(dimethylamino)trimethylsilane adsorbed on amorphous Si3N4 with F and NH surface densities of 4.3 and 4.3 nm⁻², respectively (1.16 nm² supercell) was studied in transition-state theory on ωB97M-V//r2SCAN+rVV10 (remark: not checked against measurements; one patch of a glass that a learned potential made; the slab has a lower form), where its Arrhenius activation energy E_a,des for desorption of the intact molecule, T = 250 °C equals 0.71 eV, its log10 of the rate coefficient for molecular desorption in s⁻¹ at 150 °C equals 9.6, its log10 of the rate coefficient for molecular desorption in s⁻¹ at 250 °C equals 11.2, its log10 of the rate coefficient for molecular desorption in s⁻¹ at 350 °C equals 12.3 and its log10 of the rate coefficient for molecular desorption in s⁻¹ at 450 °C equals 13.1.
Bis(cyclopentadienyl)dimethylhafnium adsorbed on a full inhibitor layer of butanethiol (bound by BuSH + OH* → C4H9S* + H2O; 3.3 per nm²), less one molecule per cell, on amorphous HfO2 with 6.7 OH/nm² (1.19 nm² supercell) was studied in transition-state theory on r2SCAN+rVV10 (remark: not checked against measurements; one patch of a glass that a learned potential made; with estimated vibrations), where its Arrhenius activation energy E_a,des for desorption of the intact molecule, T = 250 °C equals 0.70 eV, its log10 of the desorption prefactor of the molecularly adsorbed species in s⁻¹ at 250 °C equals 17.8, its log10 of the rate coefficient for molecular desorption in s⁻¹ at 150 °C equals 9.5, its log10 of the rate coefficient for molecular desorption in s⁻¹ at 250 °C equals 11.1 and its log10 of the rate coefficient for molecular desorption in s⁻¹ at 350 °C equals 12.1.
Within transition-state theory on rev-vdW-DF2//r2SCAN+rVV10, bis(ethylbenzene)molybdenum adsorbed on a full inhibitor layer of bis(dimethylamino)dimethylsilane (bound by SiMe2(NMe2)2 → SiC4H12N* + C2H6N*; 1.3 per nm²) on bare tungsten(110) (1.48 nm² supercell) (remark: not checked against measurements; a structure isn't fully relaxed; with estimated vibrations) is found to have an Arrhenius activation energy E_a,des for desorption of the intact molecule, T = 250 °C of 0.57 eV, a log10 of the rate coefficient for molecular desorption in s⁻¹ at 150 °C of 11.6 and a log10 of the rate coefficient for molecular desorption in s⁻¹ at 250 °C of 13.0.
Within transition-state theory on optB88-vdW//r2SCAN+rVV10, tricarbonyl(trimethylenemethane)ruthenium adsorbed on a full inhibitor layer of acetic acid (bound by AcOH → C2H3O2* + ½ H2; 5.6 per nm²), less one molecule per cell, on clean TiN(100) (1.78 nm² supercell) (remark: not checked against measurements; with estimated vibrations) is found to have an Arrhenius activation energy E_a,des for desorption of the intact molecule, T = 250 °C of 1.13 eV, a log10 of the rate coefficient for molecular desorption in s⁻¹ at 150 °C of 4.0, a log10 of the rate coefficient for molecular desorption in s⁻¹ at 250 °C of 6.6 and a log10 of the rate coefficient for molecular desorption in s⁻¹ at 350 °C of 8.3.
Within transition-state theory on optB88-vdW//r2SCAN+rVV10, (benzene)(1,3-cyclohexadiene)ruthenium adsorbed on amorphous SiO2 with 4.1 OH per nm² (1.45 nm² cell) (remark: not checked against measurements; one patch of a glass that a learned potential made; the slab has a lower form) is found to have an Arrhenius activation energy E_a,des for desorption of the intact molecule, T = 250 °C of 1.15 eV, a log10 of the rate coefficient for molecular desorption in s⁻¹ at 150 °C of 4.2, a log10 of the rate coefficient for molecular desorption in s⁻¹ at 250 °C of 6.8, a log10 of the rate coefficient for molecular desorption in s⁻¹ at 350 °C of 8.6 and a log10 of the rate coefficient for molecular desorption in s⁻¹ at 450 °C of 9.9.
Bis(cyclopentadienyl)dihydridomolybdenum adsorbed on bare copper(111) (0.88 nm² supercell) was studied in transition-state theory on optB88-vdW//r2SCAN+rVV10 (remark: not checked against measurements), where its Arrhenius activation energy E_a,des for desorption of the intact molecule, T = 250 °C equals 1.18 eV, its log10 of the rate coefficient for molecular desorption in s⁻¹ at 150 °C equals 3.1, its log10 of the rate coefficient for molecular desorption in s⁻¹ at 250 °C equals 5.8, its log10 of the rate coefficient for molecular desorption in s⁻¹ at 350 °C equals 7.7 and its log10 of the rate coefficient for molecular desorption in s⁻¹ at 450 °C equals 8.9.
MoO2Cl2 adsorbed on bare cobalt(0001) (0.84 nm² supercell) was studied in transition-state theory on optB88-vdW//r2SCAN+rVV10 (remark: not checked against measurements), where its Arrhenius activation energy E_a,des for desorption of the intact molecule, T = 250 °C equals 2.14 eV, its log10 of the rate coefficient for molecular desorption in s⁻¹ at 150 °C equals -7.9, its log10 of the rate coefficient for molecular desorption in s⁻¹ at 250 °C equals -3.0, its log10 of the rate coefficient for molecular desorption in s⁻¹ at 350 °C equals 0.3 and its log10 of the rate coefficient for molecular desorption in s⁻¹ at 450 °C equals 2.6.
Within transition-state theory on optB88-vdW//r2SCAN+rVV10, bis(ethylcyclopentadienyl)ruthenium adsorbed on a full inhibitor layer of benzaldehyde (bound by benzaldehyde → C7H5O* + ½ H2; 2.5 per nm²) on bare ruthenium(0001) (1.57 nm² supercell) (remark: not checked against measurements; with estimated vibrations) is found to have an Arrhenius activation energy E_a,des for desorption of the intact molecule, T = 250 °C of 1.09 eV, a log10 of the rate coefficient for molecular desorption in s⁻¹ at 150 °C of 5.2, a log10 of the rate coefficient for molecular desorption in s⁻¹ at 250 °C of 7.7 and a log10 of the rate coefficient for molecular desorption in s⁻¹ at 350 °C of 9.4.
Within transition-state theory on rev-vdW-DF2//r2SCAN+rVV10, trimethylgallium adsorbed on a full inhibitor layer of aniline (bound by aniline → C6H6N* + ½ H2; 2.6 per nm²), less one molecule per cell, on bare molybdenum(110) (1.54 nm² supercell) (remark: not checked against measurements; with estimated vibrations) is found to have an Arrhenius activation energy E_a,des for desorption of the intact molecule, T = 250 °C of 1.64 eV, a log10 of the rate coefficient for molecular desorption in s⁻¹ at 150 °C of -1.2, a log10 of the rate coefficient for molecular desorption in s⁻¹ at 250 °C of 2.6 and a log10 of the rate coefficient for molecular desorption in s⁻¹ at 350 °C of 5.1.
Within transition-state theory on rev-vdW-DF2//r2SCAN+rVV10, MoOCl4 adsorbed on a full inhibitor layer of butylphosphonic acid (bound by BuPO3H2 + OH* → PC4H10O3* + H2O; 5.4 per nm²), less one molecule per cell, on amorphous Al2O3 with 7.2 OH/nm² (1.11 nm² supercell) (remark: not checked against measurements; one patch of a glass that a learned potential made; the reference layer relaxed to a lower form; the slab has a lower form; with estimated vibrations) is found to have an Arrhenius activation energy E_a,des for desorption of the intact molecule, T = 400 °C of 0.68 eV, a log10 of the rate coefficient for molecular desorption in s⁻¹ at 250 °C of 10.0, a log10 of the rate coefficient for molecular desorption in s⁻¹ at 400 °C of 11.5 and a log10 of the rate coefficient for molecular desorption in s⁻¹ at 550 °C of 12.4.